Formula	Space group	System	Theory	Remark	Result
amorphous gallium zinc oxide with an atomic Ga:Zn ratio of 2:1	-	Ga atom (with a share of the trapped electrons; neighbours O at 1.88, 1.98 and 2.03 Å; nearest metal Ga at 2.43 Å; 1.42 Å from the defect) at an O vacancy (charge 0; the missing O was bonded to 2 Ga and 1 Zn; nearest metals Ga at 1.4 Å, Ga at 1.7 Å, Zn at 2.3 Å, Ga at 3.1 Å and Ga at 3.1 Å)	r2SCAN	such values missed their lab check; a learned potential made the glass	⁷¹Ga NMR quadrupolar coupling parameter C_Q -32.0 MHz; electric field gradient asymmetry parameter 0.63
GaN(10-10), with one NH2 on each top Ga and one H on each top N	-	Cl atom (bonded to Mo; Cl-Mo 2.56 Å) of intact adsorbed MoO2Cl2, coverage 1.01 per nm²	PBEsol ΔSCF on r2SCAN+rVV10 geometries	its lab check passed, but had no case like this	Cl 2p3/2 binding energy (referenced to the vacuum level of the adsorbate-free surface, calibrated to one measured line) 202.13 eV
bare TiN(100)	-	one impact of a neutral 5 eV H atom, incident along the normal, on a line that passes 1.08 Å from N at the top and 1.12 Å from Ti 0.2 Å below the top, slab at 0 K, depths below the host's highest atom, negative above it	r2SCAN molecular dynamics	one trajectory, not a mean; leaves out the loss to the electrons, which may be larger	projectile depth d(t = 0.3 fs) -2.61 angstrom; projectile depth d(t = 2.2 fs) -1.98 angstrom; projectile depth d(t = 4.1 fs) -1.35 angstrom; projectile depth d(t = 6 fs) -0.73 angstrom; projectile depth d(t = 8.7 fs) -0.22 angstrom; projectile depth d(t = 11.2 fs) -0.07 angstrom
wurtzite AlN	-	Ti_Al–Sc_Al pair, charge -1, spin 1, about Cs symmetry, nucleus: Al with 4 N at 1.86 to 1.90 Å, 2.92 Å from the atom with the most spin, mean of 2 alike	DD-PBE0 on HSE06 geometries	-	²⁷Al CQ -2.38 MHz; site spin magnetisation (Voronoi-cell integration) 0.023 electrons
gas-phase Rh(1,5-cod)Cp + PH3 ⟶ Rh(PH2)(1,5-cod) + CpH	-	cod: 1,5-cyclooctadiene	ωB97X-D3(BJ)	-	reacting Rh-C bond length in reactant 1 2.22 angstrom; Mayer bond order of the reacting Rh-C bond in the first reactant 1.81; Rh partial charge in the first reactant (Hirshfeld scheme) 0.35 e; reacting H-P bond distance in reactant 2 1.42 angstrom; Mayer bond order of the reacting H-P bond in the second reactant 0.98
unsupported (011) nanosheet comprising 8 cationic layers of orthorhombic Pca21-HfO2	-	polar axis along c, clean surfaces	PBEsol on r2SCAN+rVV10 geometries	not checked against measurements; it may have no barrier to the lower form; only metastable	vacuum level on the side the polarization points toward minus that on the opposite side -1.88 eV
cubic SrTiO3 (Pm-3m) containing 2.1×10²¹ cm⁻³ substitutional Y on Sr sites (12.5% site fraction)	-	neutral dopants in a periodic supercell, undoped r2SCAN lattice parameters, without SOC	HSE06 on r2SCAN geometries	not checked against measurements; forms that distort the whole host were lower	folding-corrected band slope dE/dk at the Fermi surface relative to the undoped band's 0.99; fraction of spectral weight remaining in the unfolded band at the Fermi surface (FS) 99 %; Y contribution to the band at the Fermi level 0.6 %; projected weight of the undoped band on the atom to be replaced, at the Fermi surface 0.2 %
oxygen ingress at the (111) face of palladium	-	3 O adatoms per cell (5.0 per nm²), the least tightly bound one going from its lowest-energy adsorbed state to its lowest-energy absorbed state up to 2.15 Å deep, the rest staying on the surface	rev-vdW-DF2	not checked against measurements	overall electronic energy barrier (w/o ZPVE) 1.20 eV; ΔE_ZPE (transition state minus initial state) 0.01 eV; kinetic prefactor (300 °C) 4.6e+12 s⁻¹
In-doped Zn2SnO4 (P4122), 12.5% In_Zn, 3.1×10²¹ cm⁻³	-	charge-neutral periodic doping, site bonded to 4 oxygen atoms, cell fixed to the undoped r2SCAN lattice, dopant site symmetry 2, no spin-orbit interaction	HSE06 on r2SCAN geometries	this method missed its lab check; another form is close in energy, and other methods may prefer it	Burstein–Moss shift ΔEBM (undoped host, rigid bands, same electron concentration) 1.940 eV; optical effective mass of the undoped host in the rigid-band approximation at the same electron concentration 0.567 m_e; unscreened plasma energy Ep for an equal density of conduction electrons in the frozen band structure of the undoped crystal 2.74 eV
amorphous In-Ga-Zn oxide (In:Ga:Zn = 3:2:1)	-	O atom (bonded to 2 In and 2 Ga at 1.89 to 2.47 Å), defect-free, quenched sample 8	HSE06 on r2SCAN geometries	such values missed their lab check; a learned potential made the glass	nuclear quadrupole coupling constant C_Q of ¹⁷O 4.09 MHz
diamond-cubic Ge	-	V_Ge–Ga_Ge pair, ground-state structure at each charge state q	HSE06	the spin is unsure	CTL (0/-1) referenced to the valence band edge, cell volume changed hydrostatically by -1.5% 0.137 eV; CTL (0/-1) referenced to the valence band edge, cell volume changed hydrostatically by +1.5% 0.142 eV; (0/-1) transition level above the valence band maximum under +2% biaxial (001) in-plane strain, for the lowest-energy orientation 0.021 eV; defect level E(0/-1) − Ev in the most stable orientation, uniaxially stressed along [110] to -1% strain 0.118 eV; defect level E(0/-1) − Ev in the most stable orientation, uniaxially stressed along [110] to +1% strain 0.119 eV
pristine GaAs(110)	-	W atom (in F5W; bonded to 5 F, and to As of the surface) of the adsorbed product of the step WF6 → WF5* + F*, adsorbed at a surface density of 0.74 × 10¹⁴ per cm²	r2SCAN on r2SCAN+rVV10 geometries	the product may have lower forms	Bader effective charge of tungsten in the ground state 2.95 e
pristine Cu(111)	-	In atom (bonded to 3 Cl, and to 3 Cu of the surface) of intact adsorbed InCl3, adsorbed at a surface density of 1.14 × 10¹⁴ per cm²	PBEsol ΔSCF on r2SCAN+rVV10 geometries	its lab check passed, but had no case like this; its calibration, in a metal, may not carry over; at best metastable, as a reacted form is lower	In 3d5/2 BE (vs. EF, one-point calibration to experiment) 444.22 eV
MgO	Fm-3m, No. 225	Cd_Mg defect, M_tot = 1 μ_B at q = +1, M_tot = 0 μ_B at q = 0	HSE06	such energies were too low in their lab check	vertical luminescence energy for conduction-band electron capture, initial defect charge +1 5.34 eV; vertical optical ionization energy, hole to the valence band, initial charge state +1 1.20 eV
aqueous-phase association [TeO(OH)2(H2O)2] + C2H4O2 ⇌ [Te(C2H3O2)(OH)3(H2O)2]	-	ligand, in any protonation state: acetate	PBE0-D3(BJ)/SMD//B3LYP-D4 with 12 explicit outer waters	not checked against measurements, and ωB97M-V/SMD's mean absolute error on binding constants is 2.5 log units	logarithm of the equilibrium constant (log_10 K) at 25 °C 1.2
Fe	Im-3m, No. 229	fully relaxed (110)[001] shear deformation	PBEsol	past the first instability in PBEsol	elastic strain energy per atom at a shear strain of 24.5% 201.4 meV per atom; elastic strain energy per atom at a shear strain of 28% 251.0 meV per atom; elastic strain energy per atom at a shear strain of 31.5% 300.3 meV per atom; elastic strain energy per atom at a shear strain of 35% 347.5 meV per atom